DFT results

Crystal, Space group, Functional, Electron phonon coupling lambda, Three lowest branches share of lambda [%], Superconducting temperature [K], Superconducting temperature anisotropic [K], Superconducting temperature by McMillan's formula [K], Superconducting temperature by Allen and Dynes formula [K], experiment
ThIrSi3, I4mm, r²SCAN, 0.53, 27, 1.6, 1.7, 1.9, 2.0, superconducting temperature = 1.75 K (tI10)